formula & space group & case & method & result \\
\hline
GaAlP2 & R3m & Si on Ga's site & HSE & (0/+1) charge transition level above the VBM 2.21 eV; (0/+1) charge transition level below the CBM 0.05 eV \\
SnCdCu2TeSe3 & #8 & nitrogen replacing tellurium & HSE & (-1/0) charge transition level above the VBM 0.04 eV; (-1/0) charge transition level below the CBM 0.56 eV \\
4H-carborundum & #186 & magnesium replacing silicon, site 2a at 0 0 0 & HSE & (0/+1) charge transition level above the VBM 0.13 eV; (0/+1) charge transition level below the CBM 3.01 eV; (-1/0) charge transition level above the VBM 0.70 eV; (-1/0) charge transition level below the CBM 2.45 eV; (-2/-1) charge transition level above the VBM 1.20 eV; (-2/-1) charge transition level below the CBM 1.95 eV \\
alpha-aluminum(III) oxide & - & chlorine replacing oxygen neighboring germanium replacing aluminum & PBE0 & (0/+2) charge transition level above the VBM 5.09 eV; (-1/0) charge transition level above the VBM 7.39 eV; (-2/-1) charge transition level above the VBM 7.94 eV \\